K3CeCr2O8 in Cm / r2SCAN+U / theoretical least direct gap: 0.46 eV
La2Ni3AlSn4 in #115 / r2SCAN meta-GGA / electrons per atom (filled shells, La 5d): 2.3 / band centre from the Fermi level (filled shells, La 5d): -2.42 eV / electrons per atom (filled shells, La 4f): 0.2 / band centre from the Fermi level (filled shells, La 4f): -1.58 eV / electrons per atom (filled shells, Ni 3d): 8.9 / band centre from the Fermi level (filled shells, Ni 3d): -1.74 eV
Ce2Ru2Pb in #65 / r2SCAN meta-GGA / formation energy: -0.49 eV per atom
Nd(S2O7)(HSO4) in P21/c / r2SCAN shifted to the HSE06 gap / refractive index at 589 nm (along b): 1.60 / refractive index at 589 nm (at 8° from a): 1.60 / refractive index at 589 nm (nearly perpendicular to the ab plane): 1.61